Simulation summary

Task: estimate the optB88-vdW result for B2NP in P3m1, trigonal.
Answer: lowest optical phonon at the zone centre (negative if imaginary) 270.5 cm⁻¹

Q: What does HSE06 give for TaNbCo4Al6 in I4/mmm, tetragonal (-1% biaxial strain in the (100) plane)?
A: The density of states within about 0.4 eV of the Fermi level is 0.310 states/eV per atom, the energy relative to the unstrained cell is 2.840 meV/atom and the mean in-plane stress, positive in tension is -3.474 GPa.

Task: estimate the LDA result for cesium hexabromotungstate(V) (CsWBr6) in R-3m, rhombohedral (+4.5% biaxial strain in the (0001) plane, other dimensions held).
Answer: lowest optical phonon at the zone centre (negative if imaginary) -26.62 cm⁻¹

Q: What does PET-OMat-S (machine-learned potential) give for Sn2Si3Ge5 in R3m, rhombohedral?
A: The volume is 25.0 Å³/atom.

Q: What does PET-OMAD-S (machine-learned potential) give for Hf4RhIn in P4/mmm, tetragonal (+2.4% biaxial strain in the (001) plane)?
A: The volume is 20.2 Å³/atom.

Task: estimate the PET-OMat-S (machine-learned potential) result for Ga4P2AsSb in P3m1, trigonal.
Answer: volume 23.8 Å³/atom

Q: What does PBEsol give for GePtO4 in P2/m, monoclinic (remark: without LO-TO splitting)?
A: The highest zone-center phonon is 786 cm-1.

Task: estimate the LDA result for Al2Sn2Se3S in Fmm2, orthorhombic.
Answer: density of states within about 0.4 eV of the Fermi level 0.264 states/eV per atom

Q: What does PBEsol give for ScIn3O6 in R3, rhombohedral?
A: The volume is 12.5 Å³/atom.

Q: What does r2SCAN give for IrAgCu2 in P4/mmm?
A: The density of states within about 0.2 eV of the Fermi level is 0.880 states/eV per atom and the mean Fermi velocity is 3.588 10⁵ m/s.

Task: estimate the PBEsol result for Ti5Cu3 in Im-3m, cubic.
Answer: Poisson's ratio (Hill average) 0.415, longitudinal speed of sound in a polycrystal 5.212 km/s, transverse speed of sound in a polycrystal 1.986 km/s and elastic Debye temperature 275.6 K

Q: What does evGW@r²SCAN give for Sc3InS6 in R3, rhombohedral?
A: The theoretical smallest direct gap is 3.741 eV.

Q: What does M06-SX give for Ba3Au2Zn2As4 in P-3m1, trigonal (+3% uniaxial strain along [1-100])?
A: The volume is 26.6 Å³/atom.

Task: estimate the PBEsol result for gallium(III) selenide (Ga2Se3) in I41md, tetragonal (-1.2% biaxial strain in the (001) plane).
Answer: energy relative to the unstrained cell 1.863 meV/atom and mean in-plane stress, positive in tension -0.927 GPa

Q: What does PBEsol give for Ca2OTe in P4/nmm, tetragonal?
A: The shear modulus (Hill average) is 20.59 GPa, the Young's modulus (Hill average) is 55.12 GPa, the elastic constant C11 is 86.82 GPa, the elastic constant C12 is 81.37 GPa and the elastic constant C13 is 19.29 GPa.

Task: estimate the DD-RSH-CAM result for FrCs3I4 in Cmmm.
Answer: theoretical band gap 6.50 eV

Task: estimate the r2SCAN result for Al2PAs in P-4m2, tetragonal (-1.2% uniaxial strain along [001]).
Answer: energy relative to the unstrained cell 0.847 meV/atom and uniaxial stress, positive in tension -1.023 GPa

Q: What does vdW-DF2 give for Lu3RhNi2 in P4/mmm, tetragonal?
A: The lowest optical phonon at the zone centre (negative if imaginary) is 48.61 cm⁻¹.

Q: What does HSE06 give for CdB2SiO6 in R-3 (remark: without LO-TO splitting)?
A: The highest zone-center phonon is 1281 cm-1.

Task: estimate the MACE-MPA-0 (machine-learned potential) result for ScRhPtPd in Pmmm, orthorhombic.
Answer: shear modulus (Hill average) 69.82 GPa, Young's modulus (Hill average) 182.7 GPa, Poisson's ratio (Hill average) 0.308, longitudinal speed of sound in a polycrystal 4.640 km/s, transverse speed of sound in a polycrystal 2.443 km/s and elastic Debye temperature 323.1 K

Q: What does PBEsol give for Rb2MoCl4Br2 in I4/mmm, tetragonal (remark: without LO-TO splitting)?
A: The highest zone-center phonon is 320 cm-1.

Q: What does PBEsol give for NbIrCo in P63/mmc, hexagonal?
A: The elastic constant C33 is 540.5 GPa, the elastic constant C44 is 107.6 GPa, the Poisson's ratio (Hill average) is 0.308, the longitudinal speed of sound in a polycrystal is 5.734 km/s, the transverse speed of sound in a polycrystal is 3.021 km/s and the elastic Debye temperature is 421.0 K.

Q: What does HSE06 give for Au2AgGa in I4/mmm?
A: The volume is 17.2 Å³/atom.

Task: estimate the PBEsol result for WC-type molybdenum mononitride in P-6m2, hexagonal (+1.2% shear strain between [11-20] and [0001]).
Answer: lowest optical phonon at the zone centre (negative if imaginary) 492.6 cm⁻¹